Calculated properties

gaseous SiI3, name: triiodosilyl radical | G0W0@ωB97X-D3(BJ)//ωB97X-D3(BJ) (remark: not checked against measurements) | ionisation energy of occupied level 7, counted from the highest, degenerate levels grouped: 12.2 eV | ionisation energy of occupied level 8, counted from the highest, degenerate levels grouped: 12.5 eV | ionisation energy of occupied level 9, counted from the highest, degenerate levels grouped: 15.7 eV | ionisation energy of occupied level 10, counted from the highest, degenerate levels grouped: 16.2 eV | ionisation energy of occupied level 11, counted from the highest, degenerate levels grouped: 21.4 eV | ionisation energy of occupied level 12, counted from the highest, degenerate levels grouped: 22.4 eV
WSe2 (P63/mmc), 2H phase, stretched in the [0001] direction, transverse and shear stresses relaxed | optB88-vdW (remark: the same calculation in r2SCAN+rVV10 missed its lab check) | ideal tensile strength (first maximum of the true stress): 1.59 GPa
cubic diamond (C), N_C–N_C center, charge +1, D3d symmetry, atom: the other of the defect's two N, with 3 C as neighbours | r2SCAN | Einstein frequency along the stiffest axis (all other atoms fixed): 930 cm⁻¹ | second-highest vibrational wavenumber from the single-atom partial Hessian (all other atoms frozen): 926 cm⁻¹ | Einstein wavenumber along the softest principal axis (all other atoms fixed): 769 cm⁻¹
excess W atom dissolved in fluorosilicate glass (SiOF) at 7% F, averaged over the lowest-energy site in each cell | PBEsol on r2SCAN geometries (remark: not checked against measurements; the glass is a bond-switching model; this method may prefer other sites) | trap level E_t − E_v (0/1+): 2.71 eV